reaction Ru(C2H5)Cp(CO)2* → Ru(C2H5)(CO)2* + (Cp)* on Ru(0001) precovered with 10.1 O per nm², cell cross-section 1.59 nm^2 by RPBE//rev-vdW-DF2 (remark: a lower path may have been missed; DFT didn't follow the whole path) -> energy of the transition state relative to the gas-phase reactant 2.14 eV
H$_2$O* → OH* + H* on Ir(211) at a MeCp precoverage of 1.6 nm⁻², cell cross-section 1.82 nm^2 by optB88-vdW//rev-vdW-DF2 (remark: the same calculation in rev-vdW-DF2 missed its lab check on clean surfaces' barriers; any barrier to entering the layer is left out) -> energy of the transition state relative to the gas-phase reactant -0.06 eV